Simulation summary

Al4C2SeS (Pc)
functional: DFT (r2SCAN)
density: 3.18 g/cm³
energy above competing phases: -10 meV/atom
cohesive energy: 5.04 eV/atom

AlCd2AgTe4 (I-42m)
functional: DFT (r2SCAN)
density: 5.49 g/cm³
energy above competing phases: 1 meV/atom
cohesive energy: 2.71 eV/atom

Ga2Mg3Sr (C2/m)
functional: DFT (r2SCAN)
density: 3.45 g/cm³
energy above competing phases: 15 meV/atom
cohesive energy: 2.41 eV/atom
states at Fermi level: 0.34 per eV per atom

Ti3PdO (I4/mcm)
functional: DFT (r2SCAN)
density: 6.46 g/cm³
energy above competing phases: 19 meV/atom
cohesive energy: 5.60 eV/atom
states at Fermi level: 0.65 per eV per atom